| Crystal | Theory | Remark | Diffusion barrier of the Mo vacancy along [1-12] [eV] | Diffusion barrier of the Mo vacancy along [1-1-1] [eV] | Mo self-interstitial migration energy along [1-12] [eV] | Mo self-interstitial migration energy along [1-1-1] [eV] |
|---|---|---|---|---|---|---|
| Mo self-diffusion along the Σ3 (110) twist grain boundary in bcc Mo | RPBE | the same calculation in r2SCAN missed its lab check | 0.99 | 0.85 | 0.13 | 0.20 |